The (110) surface plane of indium phosphide (InP) (18.7 Å thin film) was studied in PBE0@PBE, where its ionisation energy equals 5.91 eV. Experimentally, it has an ionisation energy of 5.68 eV (single crystal, (110) face, photoelectric threshold).

the (11$\bar{2}$0) PbSnSTe surface [R3m] (6.6 Å thin film) was studied in LDA, where its ionisation energy equals 4.53 eV.

Within HSE, the (010) surface of HfTiO4 [P21/m] (5.8 Å film) is found to have an ionisation energy of 8.68 eV.

The (11-20) surface of AlBN2 [P3m1] (8.6 Å film) was studied in HSE06@PBE, where its ionisation energy equals 6.00 eV.

Within GGA-PBE, the (311) antifluorite lithium telluride surface (11.8 Å thin film) is found to have an ionisation energy of 4.62 eV.

Within HSE06@PBE, the (001) surface of θ-Al2O3 [C2/m] (16.5 Å film) is found to have an ionisation energy of 7.91 eV.

Within GGA-PBE, the (001) rutile hafnium oxide surface (9.6 Å thin film) is found to have an ionisation energy of 6.02 eV.

Within GGA-PBEsol, the (100) surface of ZrTiO4 [I-4m2] (7.7 Å film) is found to have an ionisation energy of 6.85 eV.

The (001) surface of rock-salt YN [Fm-3m] (12.1 Å film) was studied in r²SCAN, where its ionisation energy equals 3.33 eV.

Within GGA-PBEsol, the (100) Si$_{3}$Ge$_{2}$Sn surface [Imm2] (H-capped slab of thickness 4.0 Å) is found to have an ionisation energy of 4.74 eV.

the (11$\bar{2}$0) TaGaC$_{2}$ surface [R3m] (8.6 Å thin film) was studied in SCAN, where its ionisation energy equals 4.41 eV.

The (010) surface of Al2GaAs3 [Imm2] (6.1 Å film) was studied in GGA-PBE, where its ionisation energy equals 5.18 eV.

the (100) ordered Sc$_{0.6}$Al$_{0.4}$N surface [C2/m] (8.8 Å thin film) was studied in GGA-PBEsol, where its ionisation energy equals 4.02 eV.

The (010) surface plane of calcium orthostannate (Ca$_{2}$SnO$_{4}$) [Pbam] (14.5 Å thin film) was studied in GGA-PBEsol, where its ionisation energy equals 5.12 eV.

A sheet of GeSSe [P3m1] (2 layers) was studied in HSE, where its ionisation energy equals 6.32 eV.

The (010) surface of příbramite (CuSbSe2) [Pnma] (10.1 Å film) was studied in GGA-PBEsol, where its ionisation energy equals 4.78 eV. Measurements on CuSbSe2 (Pnma) find an ionisation energy of 4.88 eV (hydrazine solution-processed film).